At the vdW-DF2 level, acetic acid adsorbed on TiN(111), with a full layer of O in the places of the next N (coverage 1.08 per nm², intact) (remark: an idealized termination; at best metastable, as a reacted form is lower in r2SCAN+rVV10; a bond of the surface opens) shows a closest bonding distance of adsorbate O to surface Ti of 2.05 Å.